With rev-vdW-DF2, we obtain for MnSeO4 in Ama2 a DOS within ~0.4 eV of E_F of 0.271 states/eV per atom, a spin polarisation of the electronic states near the Fermi level of 75.96 %, a max. atomic spin moment m_s of 2.440 μB and a ΔE (vs. Pnma phase) of -117.3 meV per atom. Experiment gives MnSeO4 (β, ZnSO4 type, Pnma) an ordered moment of 4.95 μB (for Mn, 5 K, neutron diffraction).

Calculations on PtPd2NiSi4 in Pm with r²SCAN yield a DOS within ~0.4 eV of E_F of 0.264 states/eV per atom.

Calculations on ZrCo6Ge3Si3 in P-6m2, no. 187 with GGA-PBEsol yield a DOS within ~0.4 eV of E_F of 0.689 states/eV per atom.

With vdW-DF-cx, we obtain for MnFe2PtNi8 in P4mm, no. 99 a DOS within ~0.4 eV of E_F of 0.892 states/eV per atom, a spin polarisation of the electronic states near the Fermi level of -36.39 % and a max. atomic spin moment m_s of 3.186 μB.

With GGA-PBE, we obtain for beta-BFO a DOS within ~0.4 eV of E_F of 0.534 states/eV per atom, a spin polarisation of the electronic states near the Fermi level of -54.03 % and a max. atomic spin moment m_s of 3.277 μB. As measured, BiFeO3 (R3c) has an ordered moment of 3.8 μB (for Fe, approximate).

Calculations on VSi5C6 in P-4m2, no. 115 (uniaxial [001] strain of +2.25%, laterally clamped) with r²SCAN yield a DOS within ~0.4 eV of E_F of 0.210 states/eV per atom.

With GGA-PBEsol, we obtain for CoNiSi4 in R-3m, no. 166 (-0.8% (0001) biaxial strain) a DOS within ~0.4 eV of E_F of 0.194 states/eV per atom, a total energy per atom referenced to zero strain of 2.079 meV per atom and an average of the two in-plane principal stresses (tension taken as positive) of -3.143 GPa.

With GGA-PBE, we obtain for AgPd6AuSn4 in C2/m, no. 12 (-2% (001) biaxial strain) a DOS within ~0.4 eV of E_F of 0.339 states/eV per atom.

With vdW-DF2, we obtain for Ni11Ge2Te4 in P4mm, no. 99 (under an applied pressure of 4 GPa) a DOS within ~0.4 eV of E_F of 0.687 states/eV per atom.

With r²SCAN, we obtain for FeIr in R-3m, no. 166 (remark: doubtful: the average over energy may be far from the value at the Fermi level itself, and can even change the other way) a DOS within ~0.4 eV of E_F of 0.711 states/eV per atom.

Calculations on AuInSn in Amm2, no. 38 (+2% [001] uniaxial strain) with WC yield a DOS within ~0.4 eV of E_F of 0.390 states/eV per atom.

Calculations on IrAl5 in R-3c, no. 167 ((0001) in-plane biaxial strain of +1.6%, no out-of-plane cell relaxation) with GGA-PBE yield a DOS within ~0.4 eV of E_F of 0.437 states/eV per atom.

Calculations on Fe9PtPd2 in P4/mmm with AM05 yield a DOS within ~0.4 eV of E_F of 1.134 states/eV per atom, a spin polarisation of the electronic states near the Fermi level of -50.88 % and a max. atomic spin moment m_s of 2.675 μB.

With PBE+rVV10L, we obtain for Ti2NbVO8 in Immm (-2.4% biaxial strain in the (010) plane, other dimensions held) a DOS within ~0.4 eV of E_F of 0.351 states/eV per atom, a spin polarisation of the electronic states near the Fermi level of 69.63 % and a max. atomic spin moment m_s of 1.423 μB.

Calculations on PtCu3Al8 in C222 (-3% biaxial strain in the (100) plane, other dimensions held) with RPBE yield a DOS within ~0.4 eV of E_F of 0.378 states/eV per atom.

Calculations on W3VS2Se6 in Pm, no. 6 with GGA-PBE yield a DOS within ~0.4 eV of E_F of 0.252 states/eV per atom.